DFT results

Calculations on SiH3OC(CH3)(CHC(CH3)(O)) adsorbed on Ru/Si-terminated CsCl-type RuSi(110) with rev-vdW-DF2 (remark: a lower, chelated state may have been missed) yield a shortest bond from adsorbate C to surface Ru of 2.26 Å, a shortest bond from adsorbate C to surface Si of 2.42 Å, a shortest bond from adsorbate O to surface Si of 1.70 Å, a shortest bond from adsorbate Si to surface Ru of 2.37 Å, a shortest bond from adsorbate Si to surface Si of 2.83 Å and a shortest bond from adsorbate H to surface Ru of 1.67 Å.

With ωB97M-V/SMD//B3LYP-D4, we obtain for the cleavage of the Ge-H bond in GeH(GeH3)2-H (Ge cluster model) by aqueous OH⁻ (6 further explicit waters, etchant at 1 mol/L, direct path with no adduct) (remark: this method missed its lab check; no saddle was found, so a constrained structure stands in for it) an electronic energy of the first transition state relative to the separated reactants (Ge-O forms and Ge-H breaks) of 70.3 kJ/mol.

Calculations on the reaction Ru(tmm)(CO)2* → Ru(tmm)(CO)* + CO* on Ru(0001) (tmm: trimethylenemethane) with RPBE//rev-vdW-DF2 (remark: this method puts whole depositions too far uphill) yield a reaction energy (each species adsorbed separately) of -0.26 eV.

With HSE06, we obtain for migration of the tin interstitial in ferroelectric orthorhombic HfO2 (path: the lowest for long-range travel along one line, charge 0) (remark: not checked against measurements) a migration barrier of 1.61 eV.

Calculations on the polar Pca2₁ phase of ZrO2 with 6.25 cat.% Nd and compensating vacancies on 1.56% of O sites (stress-free, one quasi-random Zr30Nd2O63 cell, single domain, axis 1 the long one and 3 along the polarization as counted from fluorite) with PBEsol (remark: not checked against measurements) yield an elastic constant C11 of 338 GPa, an elastic constant C22 of 351 GPa, an elastic constant C33 of 345 GPa, an elastic constant C23 of 120 GPa, an elastic constant C13 of 109 GPa and an elastic constant C12 of 137 GPa.

With r2SCAN, we obtain for an O atom (bonded to 3 In and 1 Zn; 3.95 Å from the defect) at interstitial H (charge -1; as H on metal; nearest metals Ga at 1.6 Å, Ga at 2.5 Å, In at 2.7 Å, Ga at 3.2 Å and Ga at 3.8 Å) in low-density non-crystalline InGaZnO4 (mass density 5.24 g/cm³) (remark: not checked against measurements; a learned potential made the glass; usually not the lowest form at this charge; without the cell's charged background, about 0.2 eV higher per unit of positive charge; with the core hole its sign may differ) an initial-state O 1s binding-energy shift (relative to its element's mean in the defect-free film) of 0.46 eV and an initial-state O 1s binding-energy shift (relative to the same atom without the defect) of 0.00 eV.

Calculations on the Al adatom on Al/La-terminated C15 Al2La(111) (top atoms shifted to the lowest form found in the cut's own cell) with RPBE (remark: the same calculation in r2SCAN missed its lab check on pure metals' adatoms) yield a migration barrier of 1.07 eV and an activation energy of diffusion, formation plus migration (stoichiometric crystal at 300 °C) of 1.48 eV.

Calculations on the etch step (*N)2(*NH)Si(CF3) + HCl(g) → (*N)2(*NH)SiCl + CHF3(g) (HCl replacing CF3) on β-Si3N4(0001) (NH2: 6.0 nm⁻², NH: 6.0 nm⁻²) (1.50 nm² cell) with r2SCAN+rVV10 (remark: this method missed its lab check on barriers) yield an activation barrier (from the adsorbed state) of 2.12 eV, a transition-state energy (relative to the separated reactants) of 1.89 eV and a reverse barrier (from the adsorbed products) of 3.47 eV.

With r2SCAN+rVV10, we obtain for the reaction H2(g) + Cl* → H* + HCl(g) (exchange with a surface group; the two bonds swap partners) at a surface Sn atom next to Ge on Ge(001)-(2×1)-Cl surface (2.56 nm² cell) a length of the new H-Sn bond in the product of 1.71 Å.

Calculations on an O atom (neighbours Zn at 1.97 Å (which has 4 O), In at 2.12 Å (6 O), In at 2.20 Å (4 O), In at 2.39 Å (6 O); 3.05 Å from the defect) at an O vacancy (charge +1; the missing O was bonded to 2 In and 1 Zn; nearest metals In at 1.6 Å, Zn at 2.1 Å, In at 2.5 Å, In at 2.6 Å and Zn at 2.7 Å) in amorphous In-Zn-O with In:Zn = 5:1 with LAK on r2SCAN geometries (remark: not checked against measurements; a learned potential made the glass; it may ionize in a larger cell; this form is never the stable one in HSE06) yield an isotropic ¹⁷O hyperfine coupling of -60.6 MHz, a principal ¹⁷O hyperfine value (smallest in size) of -47.8 MHz, a principal ¹⁷O hyperfine value (middle in size) of -48.1 MHz and a principal ¹⁷O hyperfine value (largest in size) of -85.7 MHz.

Calculations on a neutral Mg atom on Ga's site in clean GaN(11-20) (1.14 nm² cell) with rev-vdW-DF2//r2SCAN+rVV10 (remark: r2SCAN+rVV10 missed its lab check; may include the trapping of the dopant's carrier) yield a segregation energy from the fifth atomic layer to the top atomic layer (negative if favourable) of -0.49 eV, a segregation energy from the fifth atomic layer to the second atomic layer (negative if favourable) of 0.07 eV, a segregation energy from the fifth atomic layer to the third atomic layer (negative if favourable) of -0.09 eV and a segregation energy from the fifth atomic layer to the fourth atomic layer (negative if favourable) of 0.04 eV.

With r2SCAN+rVV10, we obtain for benzaldehyde adsorbed on α-cristobalite SiO2(101) with 2.4 OSiMe3 and 2.4 OH per nm² (coverage 0.61 per nm², intact) (remark: distant slab atoms move, so it may depend on the cell's size; one of several forms of this termination; at best metastable, as a reacted form is lower in r2SCAN+rVV10) a deformation energy of the surface of 0.23 eV, a deformation energy of the adsorbate of 0.03 eV, an interaction energy of the deformed adsorbate and surface of -1.06 eV and a nonlocal dispersion term of the adsorption energy of -0.42 eV.